Crystal & Space group & Theory & Result \\
\hline
RbH$_{2}$SeI & Pmma & r2SCAN+rVV10 & band centre from the valence band top (filled shells, I 5p) -0.59 eV \\
InAg$_{2}$MgBa & I-4m2 & r2SCAN & absorption of a small sphere in water (400 to 700 nm) 30 μm²/μm³; absorption of a small sphere in water (700 to 1350 nm) 3.8 μm²/μm³ \\